Calculated properties

Sr5LaV2O7N3 (space group P-1), (101) surface | DFT (r2SCAN) (remark: on (101), next to O and Sr) | barrier to splitting adsorbed H2 in r2SCAN: 0.17 eV | barrier to splitting gaseous H2 in r2SCAN: 0.03 eV | energy of H2's fragments side by side in r2SCAN: -1.13 eV | transition-state energy for splitting H2 in r2SCAN: 0.03 eV
SrLaPTe (space group R3m, #160), (11-20) face | DFT (r2SCAN) (remark: on (11−20), next to La and P) | barrier to splitting adsorbed H2 in r2SCAN: 0.18 eV | transition-state energy for splitting H2 in r2SCAN: 0.00 eV
RhPdIn2 (space group Fm-3m, #225), (110) face | DFT (r2SCAN) (remark: on (110), next to Rh) | barrier to splitting adsorbed H2 in r2SCAN: 0.02 eV | transition-state energy for splitting H2 in r2SCAN: -0.18 eV
Sr7Nb2O12 (space group R32, #155), (01-12) face | DFT (r2SCAN) (remark: on (01−12), nearest to O and Sr) | barrier to splitting adsorbed H2 in r2SCAN: 0.13 eV | transition-state energy for splitting H2 in r2SCAN: -0.08 eV
NbGaGe (space group Cmcm, #63), (131) face | DFT (r2SCAN) (remark: on (131), next to Nb) | barrier to splitting adsorbed H2 in r2SCAN: 0.21 eV | transition-state energy for splitting H2 in r2SCAN: -0.40 eV | energy of H2's fragments side by side in r2SCAN: -0.67 eV
Rh4GaGeAs2 (space group P1, #1), (1-10) face | DFT (r2SCAN) (remark: on the second side of (1−10), next to Rh) | barrier to splitting adsorbed H2 in r2SCAN: 0.17 eV | energy of H2's fragments side by side in r2SCAN: -0.34 eV | transition-state energy for splitting H2 in r2SCAN: -0.27 eV
MgCd2Se3 (space group Imm2, #44), (010) face | DFT (r2SCAN) (remark: on (010), next to Cd and Se) | barrier to splitting adsorbed H2 in r2SCAN: 1.28 eV | barrier to splitting gaseous H2 in r2SCAN: 1.22 eV | energy of H2's fragments side by side in r2SCAN: 1.05 eV | transition-state energy for splitting H2 in r2SCAN: 1.22 eV
Rh3In2Al (space group P2/m), (001) surface | DFT (r2SCAN) (remark: on (001), next to Rh) | barrier to splitting adsorbed H2 in r2SCAN: 0.04 eV | transition-state energy for splitting H2 in r2SCAN: -0.11 eV | energy of H2's fragments side by side in r2SCAN: -0.18 eV
MoGaAl (space group I41/amd), (001) surface | DFT (r2SCAN) (remark: on (001), next to Mo) | barrier to splitting adsorbed H2 in r2SCAN: 0.11 eV | energy of H2's fragments side by side in r2SCAN: -0.73 eV | transition-state energy for splitting H2 in r2SCAN: -0.54 eV